First-principles data

Formula; Space group; System; Theory; Result
tetragonal Ir-Ni-Cu compound IrNiCu; I4mm, tetragonal; at the lattice parameters of CoNiCu; AM05; "density of states within about 0.2 eV of the Fermi level 1.079 states/eV per atom; mean Fermi velocity 3.039 10⁵ m/s"
L12 ZrPt3; Pm-3m; +1.5% biaxial strain in the (001) plane, other dimensions held; r²SCAN+rVV10; "density of states within about 0.2 eV of the Fermi level 0.152 states/eV per atom; mean Fermi velocity 3.871 10⁵ m/s; energy relative to the unstrained cell 12.07 meV/atom; mean in-plane stress, positive in tension 7.690 GPa"
MgMoPd6; P4/mmm; -; LAK; density of states within about 0.2 eV of the Fermi level 0.454 states/eV per atom
RuCu8; I4/mmm; at 12 GPa; HISS; density of states within about 0.2 eV of the Fermi level 0.271 states/eV per atom
rhombohedral vanadium ruthenium fluoride VRuF6; R-3, rhombohedral; -; DFT-PBEsol; "density of states within about 0.2 eV of the Fermi level 0.600 states/eV per atom; spin polarisation near the Fermi level 99.98 %; shear modulus (Hill average) 34.12 GPa; Young's modulus (Hill average) 77.90 GPa; elastic constant C11 74.30 GPa; elastic constant C12 -9.64 GPa"
rhombohedral Si5C3; R3m, rhombohedral; uniaxial [0001] strain of +1%; WC; density of states within about 0.2 eV of the Fermi level 0.169 states/eV per atom
monoclinic lanthanum silver oxide La2Ag2O5; C2/m, monoclinic; -4.5% biaxial strain parallel to (100); DFT-PBEsol; "density of states within about 0.2 eV of the Fermi level 0.304 states/eV per atom; energy relative to the unstrained cell 43.33 meV/atom; mean in-plane stress, positive in tension -10.77 GPa"
Sc3SeP2; Immm; -; DFT-r2SCAN; density of states within about 0.2 eV of the Fermi level 0.290 states/eV per atom